- SrIn$_{2}$NpCl$_{8}$ (space group P2/m): r2SCAN+rVV10 absolute value of the nuclear quadrupole coupling constant of indium 21.1 MHz, highest zero-field quadrupole resonance frequency of the In nuclei 3.50 MHz
- NaGa(SO$_{4}$)$_{2}$ (space group C2/m): r²SCAN absolute value of the nuclear quadrupole coupling constant of gallium 8.08 MHz, highest zero-field quadrupole resonance frequency of the Ga nuclei 4.37 MHz, main component V$_{zz}$ of the EFG tensor at S -3.30 ×10²¹ V/m², EFG asymmetry parameter η at the S site 0.23, absolute value of the nuclear quadrupole coupling constant of sulfur 5.53 MHz, highest zero-field quadrupole resonance frequency of the S nuclei 2.79 MHz
- CsCaTaS4 (space group P21/m): r2SCAN+rVV10 absolute value of the nuclear quadrupole coupling constant of calcium 1.93 MHz, highest zero-field quadrupole resonance frequency of the Ca nuclei 0.401 MHz, main component V$_{zz}$ of the EFG tensor at Ta -10.3 ×10²¹ V/m², EFG asymmetry parameter η at the Ta site 0.67, absolute value of the nuclear quadrupole coupling constant of tantalum 793 MHz, highest zero-field quadrupole resonance frequency of the Ta nuclei 162 MHz
- Cu$_{2}$GaAl (space group Pmmn): r²SCAN absolute value of the nuclear quadrupole coupling constant of gallium 8.84 MHz, highest zero-field quadrupole resonance frequency of the Ga nuclei 4.92 MHz, main component V$_{zz}$ of the EFG tensor at Al 0.90 ×10²¹ V/m², EFG asymmetry parameter η at the Al site 0.27, absolute value of the nuclear quadrupole coupling constant of aluminum 3.20 MHz, highest zero-field quadrupole resonance frequency of the Al nuclei 0.947 MHz
- NbCoPd (space group Cmcm): r²SCAN absolute value of the nuclear quadrupole coupling constant of cobalt 30.2 MHz, highest zero-field quadrupole resonance frequency of the Co nuclei 6.23 MHz, main component V$_{zz}$ of the EFG tensor at Pd 5.40 ×10²¹ V/m², EFG asymmetry parameter η at the Pd site 0.70, absolute value of the nuclear quadrupole coupling constant of palladium 86.1 MHz, highest zero-field quadrupole resonance frequency of the Pd nuclei 24.0 MHz
- LaGaSe2 (space group C2): r2SCAN+rVV10 absolute value of the nuclear quadrupole coupling constant of gallium 31.6 MHz, highest zero-field quadrupole resonance frequency of the Ga nuclei 16.3 MHz
- Sc$_{4}$HfRu (space group P4/mmm): r²SCAN absolute value of the nuclear quadrupole coupling constant of ruthenium 60.1 MHz, highest zero-field quadrupole resonance frequency of the Ru nuclei 18.0 MHz
- La3Pd2Zn2Si4 (space group Immm): r²SCAN absolute value of the nuclear quadrupole coupling constant of zinc 9.09 MHz, highest zero-field quadrupole resonance frequency of the Zn nuclei 2.68 MHz